We ran r2SCAN+rVV10 on an Au(111) [Fm-3m]/ScAlN2(100) [Pmc21] [wurtzite (11-20)] junction and found that its minimum atom–atom distance between film and substrate is 2.39 Å and its interface dipole potential step ΔV is 2.58 eV.